Simulation summary

reaction Ru(chd)* → Ru* + chd* on Ru(0001) precovered with 1.9 C6H6 per nm², 1.59 nm² cell, chd: 1,3-cyclohexadiene | rev-vdW-DF2 (remark: the saddle is mainly another motion than the bond's breaking) | Ru-C distance in the transition state (breaking bond): 3.49 Å | magnitude of the transition state's imaginary frequency (rigid slab): 163 cm-1 | net Bader charge on the adsorbate in the transition state: -0.29 e | zero-point correction to the forward barrier: -0.08 eV
reaction Ru(cyclo[C(CHCH3)CHCHCHCH])(EtCp)* → Ru(EtCp)* + cyclo[C(CHCH3)CHCHCHCH]* on Al-terminated RuAl(100) | rev-vdW-DF2 | Ru-C distance in the transition state (breaking bond): 3.07 Å | magnitude of the transition state's imaginary frequency (rigid slab): 12 cm-1 | net Bader charge on the adsorbate in the transition state: -2.77 e | zero-point correction to the forward barrier: -0.01 eV
decomposition of surface-bound Ru(CO)3 to Ru(CO)2* and CO* on Ru/Si-terminated CsCl-type RuSi (110) | rev-vdW-DF2 | Ru-C distance in the transition state (breaking bond): 2.52 Å | magnitude of the transition state's imaginary frequency (rigid slab): 37 cm-1 | net Bader charge on the adsorbate in the transition state: -0.50 e | zero-point correction to the forward barrier: 0.01 eV